- clean Mo(110), C atom (in C6H13S; bonded to 2 H and 2 C; one of 4 alike) of reacted HexSH (split into C6H13S (on Mo) and H (on Mo)), adsorbate coverage of 0.89 per nm²: RPBE ΔSCF on r2SCAN+rVV10 geometries (remark: its lab check passed, but had no case like this; other products may be lower) core-level C 1s binding energy (from the Fermi level, calibrated to one measured line) 284.65 eV
- Ru(0001), with a quarter layer of O in hcp hollows (2×2), C atom (in C7H9Ru; bonded to 3 C and Ru) of the adsorbed product of the step Ru(EtCp)2 → Ru(EtCp)* + EtCp*, coverage 0.99 per nm²: PBEsol ΔSCF on r2SCAN+rVV10 geometries (remark: its lab check passed, but had no case like this; the product may have lower forms) core-level C 1s binding energy (from the Fermi level, calibrated to one measured line) 284.97 eV